We ran PBEsol on the point defect Pb_Sn in stannite-type Cu2HgSnS4 (1 in 4) and found that its calculated gap between filled and empty levels is 0.000 eV. When In5Ga3As4Sb4 in P1 is calculated with MS-PBEl, the calculated gap between filled and empty levels is 0.000 eV. When TiAgF6 in #2 is calculated with HSE06, the calculated gap between filled and empty levels is 2.537 eV and the largest spin moment on one atom is 0.702 μB. When the point defect W_Sc in hexagonal delafossite ScCuO2 (25% W) is calculated with r2SCAN, the calculated gap between filled and empty levels is 0.000 eV. We ran PBEsol on As substituting for Te in KAuTe2 in P4/mbm (1 in 16) and found that its calculated gap between filled and empty levels is 0.096 eV. When a neutral Cd-on-Sb antisite in La2Cd2PSbO2 in P4mm (32-atom cell) is calculated with HSE06, the calculated gap between filled and empty levels is 0.000 eV. When Pt substituting for Li (site 1 of 2) in Li2MgMnF6 in R3 (1 in 8) is calculated with HSE06, the calculated gap between filled and empty levels is 2.523 eV, the net spin moment of the cell is 21 μB and the largest spin moment on one atom is 4.645 μB. When the point defect P_Te in paratellurite (tellurium(IV) oxide) (1 in 8) is calculated with RS-DDH (remark: doubtful), the calculated gap between filled and empty levels is 1.173 eV. We ran HSE06 on the neutral point defect V_Ba (10-fold site) in NaBa2Ni3O6 in #69 (24-atom cell) and found that its calculated gap between filled and empty levels is 1.844 eV, its net spin moment of the cell is 4 μB and its largest spin moment on one atom is 0.827 μB. When Ti11PbAl4O2 in #6 (far pair) is calculated with r2SCAN, the calculated gap between filled and empty levels is 0.000 eV. When the point defect Ge_Si in Ta2RuSi2 in #12 (1 in 12) is calculated with HSE06, the calculated gap between filled and empty levels is 0.031 eV. When NiRhF6 in P312 is calculated with HSE06, the calculated gap between filled and empty levels is 1.858 eV and the largest spin moment on one atom is 1.802 μB. We ran HSE06 on the point defect Sb_Mg (site 3 of 3) in ordered Mg0.375Zn0.625O in #160 (1 in 9) and found that its calculated gap between filled and empty levels is 0.000 eV. We ran HSE06 on N substituting for O (site 1 of 2) in MgMn2SnO6 in R3 (1 in 24) and found that its calculated gap between filled and empty levels is 0.600 eV, its net spin moment of the cell is 31 μB and its largest spin moment on one atom is 4.439 μB. We ran r2SCAN+rVV10 on the point defect Al_Ga (next to 3 P and 1 Sb) in In2Ga4P3Sb3 in #156 (25% Al) and found that its calculated gap between filled and empty levels is 0.000 eV. We ran PBEsol on Ir substituting for W in WAlO4 in C2/m (1 in 6) and found that its calculated gap between filled and empty levels is 0.221 eV. We ran HSE06+D3(BJ) on the point defect B_N (site 2 of 2) in silver(I) tricyanomethanide in #46 (16.7% B) and found that its calculated gap between filled and empty levels is 2.143 eV. When the point defect Pt_W (4-fold site) in lanthanum(III) tungstate in #15 (1 in 6) is calculated with r2SCAN, the calculated gap between filled and empty levels is 0.752 eV. When a neutral Sc-on-Sb antisite in Sc4CoSb in C2/c (24-atom cell) is calculated with HSE06, the calculated gap between filled and empty levels is 0.081 eV. When the point defect Al_As (8-fold site) in niobium diarsenide in #12 (1 in 24) is calculated with r2SCAN, the calculated gap between filled and empty levels is 0.000 eV. We ran optB88-vdW on the point defect Bi_Se (next to 3 Pt) in Sn4PtS8Se2 in #156 (1 in 6) and found that its calculated gap between filled and empty levels is 0.000 eV. We ran HSE06 on the neutral point defect V_P (next to 3 As, 3 Nb and 2 Ta) in ordered Ta0.5Nb0.5As1.25P0.75 in #8 (36-atom cell) and found that its calculated gap between filled and empty levels is 0.000 eV. We ran WC on V substituting for Mo in Rb2MoOBr5 in I4mm (1 in 4) and found that its calculated gap between filled and empty levels is 0.015 eV. We ran HSE06 on the neutral point defect V_Cd (site 2 of 2) in ordered Cd0.4Hg0.2Zn0.4Te in #8 (30-atom cell) and found that its calculated gap between filled and empty levels is 0.000 eV. When Re substituting for W in WO3 in Pm-3m (11.1% Re) is calculated with HSE06, the calculated gap between filled and empty levels is 0.000 eV. When the point defect Bi_Se in Ba3In2O5Se in #123 (1 in 4) is calculated with HSE06, the calculated gap between filled and empty levels is 0.000 eV, the net spin moment of the cell is 1 μB and the largest spin moment on one atom is 0.585 μB. When the neutral point defect Mg_i in Mg3MnN3 in #147 (42-atom cell) is calculated with PBEsol+U, the calculated gap between filled and empty levels is 0.000 eV. We ran HSE06 on Au substituting for Pd (6-fold site) in MgPd3O6 in Cmmm (1 in 12) and found that its calculated gap between filled and empty levels is 0.952 eV, its net spin moment of the cell is 1 μB and its largest spin moment on one atom is 0.360 μB. When the neutral point defect V_K in potassium metatantalate in #12 (30-atom cell) is calculated with DD-RSH-CAM, the calculated gap between filled and empty levels is 5.062 eV, the net spin moment of the cell is 1 μB and the largest spin moment on one atom is 0.552 μB. When In2Al6SnSb7 in #44 (far pair) is calculated with HSE06, the calculated gap between filled and empty levels is 0.000 eV. We ran r2SCAN0 on the point defect Ta_Ru in RuAl2 in #139 (1 in 9) and found that its calculated gap between filled and empty levels is 0.000 eV. When the neutral point defect As_i in ordered AlP0.5As0.5 in #156 (64-atom cell) is calculated with TPSSh, the calculated gap between filled and empty levels is 0.000 eV.